| Compound | Case | Method | Remark | Result |
|---|---|---|---|---|
| Ir(111) surface with a 1/4 ML (2×2) oxygen overlayer in fcc hollow sites | C atom (in CH3; bonded to 3 H, and to Ir of the surface) of reacted ZnMe2 (split into CH3Zn (on Ir) and CH3 (on Ir)), at a coverage of 0.98/nm² | RPBE ΔSCF on r2SCAN+rVV10 geometries | its lab check passed, but had no case like this; other products may be lower | C 1s core-electron binding energy (CEBE) from E_F on a scale anchored to one measured line 282.58 eV |
| (0001) surface of β-Si₃N₄ with NH₂ and NH coverages of 6.0 and 6.0 nm⁻² | C atom (in C7H9Ru; bonded to 3 C and Ru) of the adsorbed product of the step N-H* + Ru(EtCp)2 → N-Ru(EtCp)* + EtCpH, at a coverage of 0.67/nm² | PBEsol ΔSCF on r2SCAN+rVV10 geometries | its lab check passed, but had no case like this; the product may have lower forms | C 1s core ionization energy (relative to the vacuum level of the surface with no adsorbate, calibrated using one experimental peak) 289.08 eV |
| dehydrated a-SiO₂ (strained, exposed Si sites, 1.4 free OH nm⁻²) | C atom (in C2H4; bonded to 2 H and C, and to Si of the surface) of reacted C2H4 (inserted into a surface Si-O bond), at a coverage of 0.69/nm² | r2SCAN ΔSCF on r2SCAN+rVV10 geometries | its lab check passed, but had no case like this; one small patch, and a learned potential made the glass; the surface is metastable, as it has a lower form; other products may be lower | C 1s core ionization energy (relative to the vacuum level of the surface with no adsorbate, calibrated using one experimental peak) 290.39 eV |
| OH/H-terminated Si(100)-(2×1) (one of each per dimer, all OH on the same side of the dimer row) | C atom (in C5H9N2, which has no bond to the surface; bonded to 3 H and N; C-N 1.45 Å) of reacted 1,3-dimethylimidazol-2-ylidene (turned into C5H9N2 (with H from the slab, with no bond to the surface)), at a coverage of 0.85/nm² | r2SCAN ΔSCF on r2SCAN+rVV10 geometries | other products may be lower | C 1s core ionization energy (relative to the vacuum level of the surface with no adsorbate, calibrated using one experimental peak) 292.21 eV |